the gas-phase reaction TeBr2 + H2O → TeBr(OH) + HBr by ωB97M(2)//PBE0-D3(BJ) (remark: not checked against measurements) → ΔH(298 K) of reaction 66.8 kJ/mol
gas-phase reaction Sc(acac)3 → Sc(acac)2 + acac, acac: acetylacetonate by rev-vdW-DF2//PBE0-D3(BJ) (remark: not checked against measurements) → enthalpy change for the reaction at 298 K 407.4 kJ/mol
gas-phase protolysis Ru(C2H5)Cp(CO)2 + HCOOH → Ru(HCOO)Cp(CO)2 + C2H6 by r²SCAN-D4//ωB97X-D3(BJ) (remark: the same calculation in ωB97M-V missed its lab check on transition metals' reaction enthalpies) → molar reaction enthalpy ΔrH at T = 298 K -53.9 kJ/mol
gas-phase reaction Si(CH3)3(OC(CH3)(CHC(CH3)(O))) → Si(CH3)3(OH) + CH3C(O)CHCCH2 by RPBE//PBE0-D3(BJ) (remark: not checked against measurements) → enthalpy change for the reaction at 298 K 82.2 kJ/mol
gas-phase reaction CH3CH2OH + Si(OH)3(Si(OH)3) → SiH(OH)3 + Si(OH)3(OCH2CH3), second reactant: a molecular model of an oxygen vacancy, which is an Si-Si bond; surface modeled: silica by PW6B95-D3(BJ)//ωB97X-D3(BJ) (remark: not checked against measurements) → molar reaction enthalpy ΔrH at T = 298 K -136.3 kJ/mol
the gas-phase reaction Cu(hfac)2 → Cu(CF3C(O)CHCO)(hfac) + CF3, hfac: hexafluoroacetylacetonate by PBE0-D3(BJ) (remark: not checked against measurements) → enthalpy change for the reaction at 298 K 304.9 kJ/mol, reaction entropy ΔS at T = 298 K and p = 1 bar 221 J/(mol K)
the gas-phase reaction POF3 → PF3 + O by r²SCAN-D4//PBE0-D3(BJ) (remark: not checked against measurements) → enthalpy change for the reaction at 298 K 554.7 kJ/mol
gas-phase reaction Mo((CH3)3CN)2Cl2 → Mo((CH3)3CN)2Cl + Cl by ωB97M-V//PBE0-D3(BJ) (remark: not checked against measurements) → enthalpy change for the reaction at 298 K 400.8 kJ/mol
gas-phase reaction Al(dmap)(CH3)2 → Al(CH3NCH2CH(CH3)O)(CH3)2 + CH3, dmap: 1-dimethylamino-2-propoxide by optB88-vdW//PBE0-D3(BJ) (remark: not checked against measurements) → enthalpy change for the reaction at 298 K 296.1 kJ/mol
gas-phase reaction SiH3(StBu) → SiH2 + tBuSH by r²SCAN-D4//PBE0-D3(BJ) (remark: not checked against measurements) → ΔH(298 K) of reaction 296.3 kJ/mol
the gas-phase insertion MoF6 + SiCl2 → Mo(SiCl2F)F5 by PW6B95-D3(BJ)//ωB97X-D3(BJ) (remark: the same calculation in ωB97M-V missed its lab check on transition metals' reaction enthalpies; a species has a lower, rearranged form) → molar reaction enthalpy ΔrH at T = 298 K -189.7 kJ/mol
gas-phase reaction CFCOH → CFCO + H by ωB97M(2)//PBE0-D3(BJ) → enthalpy change for the reaction at 298 K 276.2 kJ/mol
gas-phase reaction Rh(Me-amd)(C2H4)2 + NH3 → Rh(NH2)(C2H4)2 + HMe-amd, Me-amd: N,N'-dimethylacetamidinato by ωB97M-V//PBE0-D3(BJ) (remark: not checked against measurements) → ΔH(298 K) of reaction 128.4 kJ/mol, Gibbs energy change on reaction at 298 K and 1 bar 120 kJ/mol, Gibbs energy change on reaction at 500 K and 1 bar 111 kJ/mol, Gibbs energy change on reaction at 700 K and 1 bar 102 kJ/mol
the gas-phase silylation Ni(tmeda)Cl2 + Si2H6 → Ni(tmeda)(SiH3)Cl + SiH3Cl, tmeda: tetramethylethylenediamine by ωB97M-V//ωB97X-D3(BJ) (remark: not checked against measurements) → molar reaction enthalpy ΔrH at T = 298 K 45.4 kJ/mol, Gibbs free energy change for the reaction at 100 °C and 1 bar 52.8 kJ/mol, Gibbs free energy change for the reaction at 200 °C and 1 bar 54.9 kJ/mol, Gibbs free energy change for the reaction at 300 °C and 1 bar 57.1 kJ/mol, Gibbs free energy change for the reaction at 400 °C and 1 bar 59.3 kJ/mol
gas-phase reaction between MoOCl3 and CH3OH yielding the addition product Mo(CH3O)(OH)Cl3 by CCSD(T)//ωB97X-D3(BJ) (remark: not checked against measurements) → molar reaction enthalpy ΔrH at T = 298 K -17.3 kJ/mol
gas-phase reaction Nb(NtBu)(NEt2)3 + H2 → Nb(NtBu)H(NEt2)2 + HNEt2 by ωB97M-V//PBE0-D3(BJ) (remark: not checked against measurements) → ΔH(298 K) of reaction 71.8 kJ/mol, Gibbs energy change on reaction at 298 K and 1 bar 51 kJ/mol, Gibbs energy change on reaction at 500 K and 1 bar 35 kJ/mol, Gibbs energy change on reaction at 700 K and 1 bar 20 kJ/mol
gas-phase reaction WO(OtBu)4 → WO(OH)(OtBu)3 + Me2C=CH2 by ωB97M(2)//PBE0-D3(BJ) (remark: not checked against measurements) → ΔH(298 K) of reaction 70.5 kJ/mol
gas-phase reaction Ba(NEt2)2 → BaH(NEt2) + EtN=CHMe by ωB97M(2)//PBE0-D3(BJ) (remark: not checked against measurements) → ΔH(298 K) of reaction 158.3 kJ/mol
the gas-phase reaction WCl5 + cyclo[NHSiH2NHSiH2] → W(NHSiH2NHSiH2Cl)Cl4, second reactant: a molecular model of a silazane ring of two Si; surface modeled: silicon nitride by PBE0-D3(BJ)//ωB97X-D3(BJ) (remark: not checked against measurements; a structure keeps a stray imaginary mode; strong spin-orbit coupling is left out) → molar reaction enthalpy ΔrH at T = 298 K -162.1 kJ/mol
gas-phase ligand exchange Pt(MeCp)(CH3)3 + BH3 → PtH(MeCp)(CH3)2 + BH2CH3 by PW6B95-D3(BJ)//ωB97X-D3(BJ) (remark: not checked against measurements) → molar reaction enthalpy ΔrH at T = 298 K -70.0 kJ/mol
the gas-phase reaction SeHBr → Se + HBr by CCSD(T)//PBE0-D3(BJ) (remark: not checked against measurements) → ΔH(298 K) of reaction 150.4 kJ/mol
the gas-phase silylation Ti(N(CH3)2)2Cl2 + SiH4 → Ti(N(CH3)2)(SiH3)Cl2 + HN(CH3)2 by PBE0-D3(BJ)//ωB97X-D3(BJ) (remark: not checked against measurements) → molar reaction enthalpy ΔrH at T = 298 K 106.6 kJ/mol
gas-phase reaction Zr(MeCp)(NMe2)3 → Zr(MeCp)H(NMe2)2 + MeN=CH2 by ωB97M-V//PBE0-D3(BJ) (remark: not checked against measurements) → ΔH(298 K) of reaction 175.6 kJ/mol, Gibbs energy change on reaction at 298 K and 1 bar 126 kJ/mol, Gibbs energy change on reaction at 500 K and 1 bar 89 kJ/mol, Gibbs energy change on reaction at 700 K and 1 bar 53 kJ/mol
gas-phase reaction HfCpCl3 + cyclo[OSiH2OSiH2] → Hf(OSiH2OSiH2Cl)CpCl2, second reactant: a molecular model of a siloxane ring of two Si; surface modeled: silica by r²SCAN-D4//ωB97X-D3(BJ) (remark: not checked against measurements) → molar reaction enthalpy ΔrH at T = 298 K -128.0 kJ/mol
gas-phase reaction CHCNH2 → CHCNH + H by PBE0-D3(BJ) → enthalpy change for the reaction at 298 K 341.0 kJ/mol, reaction entropy ΔS at T = 298 K and p = 1 bar 116 J/(mol K)
the gas-phase reaction ZrI4 + HF → ZrFI3 + HI by ωB97M(2)//PBE0-D3(BJ) (remark: not checked against measurements) → ΔH(298 K) of reaction -23.5 kJ/mol
gas-phase reaction BH2(NiPr2) → BH + HNiPr2 by PBE0-D3(BJ) (remark: not checked against measurements) → ΔH(298 K) of reaction 519.7 kJ/mol, reaction entropy ΔSr (298 K, 1 bar) 160 J/(mol K)
gas-phase reaction H2O + Si(OH)3(Si(OH)3) → SiH(OH)3 + Si(OH)4, second reactant: a molecular model of an oxygen vacancy, which is an Si-Si bond; surface modeled: silica by PBE0-D3(BJ)//ωB97X-D3(BJ) (remark: not checked against measurements) → molar reaction enthalpy ΔrH at T = 298 K -122.7 kJ/mol
gas-phase abstraction TaH3Cp2 + H → TaH2Cp2 + H2 by PW6B95-D3(BJ)//ωB97X-D3(BJ) (remark: the same calculation in ωB97M-V missed its lab check on transition metals' reaction enthalpies; strong spin-orbit coupling is left out) → molar reaction enthalpy ΔrH at T = 298 K -167.9 kJ/mol
gas-phase reaction Al(iPr-amd)(C2H5)2 → AlH(iPr-amd)(C2H5) + C2H4, iPr-amd: N,N'-diisopropylacetamidinate by ωB97M(2)//PBE0-D3(BJ) (remark: the same calculation in ωB97M-V missed its lab check) → enthalpy change for the reaction at 298 K 122.4 kJ/mol
gas-phase reaction W(CH3)6 → W(CH3)5 + CH3 by PBE0-D3(BJ) → enthalpy change for the reaction at 298 K 146.9 kJ/mol, reaction entropy ΔS at T = 298 K and p = 1 bar 194 J/(mol K)
the gas-phase ligand exchange Pt(MeCp)(CH3)3 + SiH2Cl2 → PtH(MeCp)(CH3)2 + SiHCl2CH3 by PW6B95-D3(BJ)//ωB97X-D3(BJ) (remark: not checked against measurements) → molar reaction enthalpy ΔrH at T = 298 K -70.8 kJ/mol